DFT results

## Mn4Fe4Pt [No. 139]
GGA-PBEsol results
formation energy: 0.08 eV per atom

## ScGaWO6 [No. 163]
rSCAN results
remark: doubtful
electron effective mass: 1.00 electron masses

## Fe7Ni [Cmmm]
GGA-PBEsol results
volume: 10.8 Å³ per atom

## CsGeO6Cl [P312]
GGA-PBEsol results
remark: doubtful: two programs disagree under PBEsol; without LO-TO splitting
highest zone-center phonon: 782 cm⁻¹

## C4MnNTe5 [No. 15]
r2SCAN+D3(BJ) results
magnetic moment: 0.14 μB per atom

## SrCdCu4O6 [No. 25]
r²SCAN results
volume: 12.6 Å³ per atom

## GaB4N3P2 [No. 160]
HSE results
calculated smallest direct gap: 1.743 eV

## Cd3MnTe4 [R3m], spins alternating (0001) planes
r²SCAN results
calculated band gap: 1.06 eV

## Pd4Ag3Sn2 [No. 12]
GGA-PBEsol results
mean distance from the Ag site to its 12 nearest neighbours: 2.870 Å

## Y2TiHf3Ir6 [Immm]
r²SCAN results
formation energy: -0.88 eV per atom

## Ni7Ag2 [No. 189]
PBEsol+SOC results
magnetic moment: 0.44 μB per atom

## LaCuAl4Ge2 [R-3m]
r2SCAN+SOC results
volume: 19.8 Å³ per atom

## Nb6GaBi [No. 200]
SCAN results
remark: doubtful: the average over energy may be far from the value at the Fermi level itself, and can even change the other way
density of states within about 0.2 eV of the Fermi level: 1.335 states/eV per atom

## In5P2Bi2Sb [No. 5], biaxially strained by -1.5% in the (001) plane
r²SCAN results
energy relative to the unstrained cell: 3.766 meV/atom
mean in-plane stress, positive in tension: -1.276 GPa

## Mn4FeIr3 [No. 139]
optB88-vdW results
density of states within about 0.2 eV of the Fermi level: 0.773 states/eV per atom
spin polarisation near the Fermi level: 74.13 %
largest spin moment on one atom: 2.919 μB

## V6MnCo [No. 65], biaxially strained by -0.75% in the (010) plane
GGA-PBEsol results
density of states within about 0.4 eV of the Fermi level: 0.855 states/eV per atom
energy relative to the unstrained cell: 1.930 meV/atom
mean in-plane stress, positive in tension: -3.530 GPa